First-principles data

| Compound | Space group | Method | Formation enthalpy [eV per atom] |
|---|---|---|---|
| RbFeSiO4 | Pna21 | r2SCAN+U | -2.44 |